Computed values

formula & space group & system & functional & remark & result \\
\hline
CsNaCuP & P2$_{1}$/m, #11 & - & DFT-r2SCAN & - & lattice parameter along the a axis 6.492 Å; lattice parameter b 5.276 Å; lattice parameter c 6.736 Å \\
ordered Sn$_{0.25}$Ge$_{0.5}$Si$_{0.25}$SeS & P2, #3 & - & WC & doubtful: it includes the strain energy of another functional's geometry & energy of mixing ΔE$_{mix}$ (reference states: SnGe$_{2}$SiSe$_{8}$ and SnGe$_{2}$SiS$_{8}$, both in space group P2) 4.189 meV atom⁻¹ \\
Hf$_{4}$ZnInC$_{2}$ & P$\bar{6}$m2, #187 & Cd$_{\mathrm{In}}$, 1 out of 4 & DFT (LDA) & - & electronic DOS in a window of about ±0.4 eV centered on the Fermi energy 0.539 states/eV per atom \\
Fe2NiAs & I4/mmm & - & DFT-PBEsol & - & lowest zone-center optical phonon frequency (negative if imaginary) 135.8 1/cm \\
BeAs$_{2}$ & C2/c, #15 & Li$_{\mathrm{Be}}$ (site 1 of 2), doped with 6.25% lithium & DFT-HSE06 & - & calculated largest energy gap near the Fermi level 0.799 eV; calculated energy separation between the highest filled and lowest empty states 0.000 eV \\
Y5Cu4Ga & P4/mmm & (110) surface, 7.3 Å film & r²SCAN+D3(BJ) & doubtful: it includes the strain energy of another functional's geometry & surface energy per unit area 1.41 J/m2 \\
YGe2NbO8 & I-4m2 & Fe substituting for Ge (site 1 of 2), 1 in 6 & DFT-r2SCAN & doubtful & total spin moment m$_{s}$ of the cell 4 Bohr magnetons \\
ordered Mg$_{0.1}$Cd$_{0.1}$Zn$_{0.8}$Te & P1, #1 & v$_{\mathrm{Te}}^{×}$ (site 7 of 10), 40-atom simulation cell & DFT-PBEsol & - & calculated largest energy gap near the Fermi level 1.166 eV; calculated energy separation between the highest filled and lowest empty states 1.166 eV \\
TiNb2Ga2 & - & (100) film, about 14 Å thick (on the ordered crystal's own axes), with Ge for the outermost Ga & DFT-r2SCAN & doubtful & work function Φ 4.09 eV \\
CaAgF4 & I41/a & (110) surface, 8.1 Å film & OFR2 & doubtful: it includes the strain energy of another functional's geometry & surface energy per unit area 0.43 J/m2 \\
hcp aluminum & P6$_{3}$/mmc, #194 & Ga$_{\mathrm{Al}}$, 1 out of 48 & DFT-PBEsol & - & energy of substitution 0.07 eV \\
BaScAu & P4/nmm, #129 & Hf$_{\mathrm{Sc}}$, 1 out of 8 & vdW-DF2 & doubtful: it includes the strain energy of another functional's geometry & energy of substitution 0.79 eV \\
TiNb$_{3}$C$_{2}$P$_{2}$ & P3m1, #156 & Se$_{\mathrm{P}}$ (next to 3 Nb and 3 Ti), 1 out of 8 & DFT-HSE06 & - & energy of substitution 0.33 eV \\
Ti2C & P-3m1 & (11-20) surface, 9.1 Å film & DFT-r2SCAN & - & work function Φ 3.27 eV \\
BiBO3 & P21/c & (100) surface, 12.4 Å film & DFT-PBEsol & - & IP 5.73 eV \\
Nb$_{4}$Rh & R$\bar{3}$m, #166 & C$_{\mathrm{i}}^{×}$, niobium-rich, 35 atoms/cell & vdW-DF-cx & doubtful: it includes the strain energy of another functional's geometry & defect formation enthalpy ΔH$_{f}$ -0.08 eV \\
zirconium trisulfide & P2$_{1}$/m, #11 & Ca$_{\mathrm{Zr}}$, 1 out of 8 & r²SCAN+D3(BJ) & - & total spin moment m$_{s}$ of the cell 2 Bohr magnetons; maximum spin magnetic moment on a single atom 0.224 Bohr magnetons \\
Mn$_{2}$Fe$_{2}$Ni$_{2}$Pd & Imm2, #44 & - & DFT-PBEsol & doubtful & cell volume per atom 11.1 Å³ per atom \\
MoReSn$_{2}$S$_{8}$ & P$\bar{6}$m2, #187 & W$_{\mathrm{Mo}}$, 1 out of 4 & r²SCAN+rVV10 & doubtful: the cells may differ in a second way, such as a distortion that only some of them made, so their differences needn't come from the stated change & electronic DOS in a window of about ±0.4 eV centered on the Fermi energy 0.190 states/eV per atom \\
TiV2WN2 & Imm2 & (100) surface, 5.9 Å film & SCAN+rVV10 & - & electronic DOS in a window of about ±0.2 eV centered on the Fermi energy 0.873 states/eV per atom \\
Zr$_{6}$C$_{5}$O & C2/m, #12 & v$_{\mathrm{C}}^{×}$ (site 2 of 3), 36-atom simulation cell, with respect to the elemental phases & r²SCAN+SOC & doubtful: it includes the strain energy of another functional's geometry & defect formation enthalpy ΔH$_{f}$ 1.90 eV \\
La$_{2}$FePdO$_{6}$ & R$\bar{3}$, #148 & v$_{\mathrm{La}}^{×}$, 30-atom simulation cell, with respect to the elemental phases & DFT-r2SCAN & not the ground state; doubtful & defect formation enthalpy ΔH$_{f}$ 8.99 eV \\
cotunnite-type manganese difluoride & Pnma, #62 & v$_{\mathrm{Mn}}^{×}$, 24-atom simulation cell & DFT-r2SCAN & not the ground state & average outward relaxation of the first-neighbor shell around the defect 0.183 Å; maximum change in position of a host atom 1.313 Å \\
Ti$_{3}$B$_{4}$ & C2/m, #12 & Ga$_{\mathrm{B}}$ (3-fold site), 1 out of 20 & SOGGA & doubtful: it includes the strain energy of another functional's geometry & energy of substitution 3.42 eV \\